DFT results

| compound | symmetry | system | theory | remark | result |
|---|---|---|---|---|---|
| La4Ni3Sb8 | Fmm2 | Ga substituting for Sb (site 3 of 3), 1 in 16 | hybrid DFT (HSE06) | - | substitution energy 0.83 eV |
| ordered Cd₀.₅Hg₀.₅S₀.₅Se₀.₅ | Cm | Br(S) (site 1 of 4), substitution level 1/8 | DFT (r2SCAN) | - | substitution energy 0.05 eV |
| RaGaAs | P3m1 | - | DFT (PBEsol) | - | G_Hill 21.72 GPa; E_Hill 55.17 GPa; c11 65.97 GPa; c12 20.12 GPa; c13 32.33 GPa; c33 58.91 GPa |
| Ba₃Sc₂NbO₉ | P-3m1 | - | BEEF-vdW | - | average DOS within approximately ±0.4 eV of the Fermi level 0.571 states/eV per atom |
| CrPd3Cu3 | P63/m | (0001) surface, 4.4 Å film | DFT (PBEsol) | not the ground state | avg. NN distance r_NN 2.542 Å; distance between the top and bottom atomic planes of the slab 2.188 Å; closest atom–atom distance 2.541 Å |
| pyrochlore Gd₂Sn₂O₇ | - | Cl(O) (next to 4 Gd), substitution level 1/28 | DFT (PBEsol) | - | lattice parameter a 10.56 Å; mean distance between the dopant and its 4 nearest neighbours 2.514 Å; volume change per atom 3.106 % |
| SnPtS₂Te₂ | Pm | - | HSE12 | - | calculated width of the largest electronic gap close to E_F 0.741 eV; calculated highest occupied to lowest unoccupied eigenvalue gap 0.741 eV |
| ordered In₀.₈Al₀.₂P₀.₄Sb₀.₆ (1 0 0) surface | C2 | 9.7-Å-thick slab | HSE12s+SOC | - | calculated band gap 1.33 eV |
| YbB₆ (1 1 0) surface | Pm-3m | 5.8-Å-thick slab | DFT (PBEsol) | - | surface energy per unit area 3.18 J/m2 |
| B20 NiSi | - | Sn(Si), 12.5% Sn-doped | DFT (r2SCAN) | - | lattice parameter a 4.552 Å; mean distance between the dopant and its 7 nearest neighbours 2.565 Å; volume change per atom 5.938 % |
| AgIF₆ | Fm-3m | Pt(Ag), substitution level 1/4 | DFT (r2SCAN) | - | calculated highest occupied to lowest unoccupied eigenvalue gap 0.000 eV |
| Sc₅PtAu₄ (1 0 1) surface | P4/mmm | 13.2-Å-thick slab | hybrid DFT (HSE06) | doubtful: it includes the strain energy of another functional's geometry | surface energy per unit area 1.49 J/m2 |
| Ta₂Ti₃C₅ | Immm | - | PBEsol+DMFT | - | largest long-lived d-shell local moment in the paramagnetic state 0.032 Bohr magnetons; largest instantaneous d-electron local moment 1.497 Bohr magnetons; quasiparticle mass enhancement 1.045 |
| Fe₂Pd₆CuAg | Cm | - | DFT (PBEsol) | - | average DOS within approximately ±0.4 eV of the Fermi level 0.806 states/eV per atom; spin polarization near the Fermi level -31.09 %; maximum site-projected spin moment 3.002 Bohr magnetons |
| Sr₂SnSe₄ | Ama2 | Bi(Se) (4-fold site), substitution level 1/16 | hybrid DFT (HSE06) | doubtful: it includes the strain energy of another functional's geometry | substitution energy 2.80 eV |
| Zr₂MoCu | Fm-3m | Hᵢ (q = 0), periodic cell with 32 atoms | DFT (r2SCAN) | - | maximum host-atom displacement 0.197 Å |